Simulation summary

Calculations on Ga2SSe2 (Cc) with DFT-PBEsol yield a hole effective mass m_h* harmonically averaged over directions of 0.452 m0, a modulus of rigidity (Hill average) of 22.69 GPa, an aggregate Young's modulus Y (VRH) of 55.33 GPa, a Voigt-Reuss-Hill Poisson ratio ν_VRH of 0.219 and a longitudinal sound velocity v_l (polycrystalline) of 3.684 km s⁻¹.

Calculations on Cs2Cu2ZrTe4 (C222) with WC yield a computed band gap E_g of 1.28 eV.

With DFT-r2SCAN, we obtain for Sr3AsClBr2 (P4/mmm) (-0.5% biaxial strain in the (001) plane) a hole effective mass m_h* harmonically averaged over directions of 0.419 m0, a strain energy per atom of 0.603 meV per atom and a mean in-plane stress σ_∥ (positive = tensile) of -0.469 GPa.

With DFT-HSE06, we obtain for TaW7 (Immm) an enthalpy of formation of -0.06 eV atom⁻¹.